According to r2SCAN, the Co-Zn-Al compound CoZnAl₂ (P4₂nm) has an enthalpy of formation of -0.19 eV/atom. According to PBE, the Zr-Tc compound Zr₄Tc (I4/m) has an enthalpy of formation of -0.19 eV/atom. According to r2SCAN, Pb₂CdF₆ (lead cadmium fluoride) (Immm) has a calculated E_gap of 4.26 eV. According to PBE, NaNiH₃ (sodium nickel hydride) (Pm3̄m) has a density ρ of 3.57 g/cm³, a decomposition energy (negative if stable) of -1 meV per atom, a cohesive energy of the solid of 2.69 eV/atom and a total density of states (TDOS) at E_F of 0.17 per eV per atom. At the r²SCAN+rVV10 level, CsK₂P (cesium potassium phosphide) (Fm3̄m) shows a magnetic moment of 0.00 μ_B/atom. According to the RPA on formation and cohesion (on r²SCAN's orbitals), Li8SnSi (R3m) (remark: from white Sn) has a ΔE_f^RPA of -0.28 eV/atom. At the derived from diffusion Monte Carlo on cohesion (with LDA's fixed nodes, against r²SCAN+rVV10) level, Ca3SbN (Pm-3m) shows a reduction in cohesive energy by diffusion Monte Carlo of 0.39 eV/atom. At the r2SCAN level, FeLuO₃ orthoferrite shows a density ρ of 8.51 g/cm³, a decomposition energy (negative if stable) of -3 meV per atom and a cohesive energy of the solid of 6.28 eV/atom. As measured, it has a density of 8.46 g/cm³ (single crystal, X-ray density, X-ray diffraction).